Computed values

one Ca atom on free-standing monolayer 1H-WSe2 with O in place of one Se of the upper face, where it lands from above; r2SCAN+rVV10 (remark: this method missed its lab check); height above the mid-plane of the sheet 3.12 Å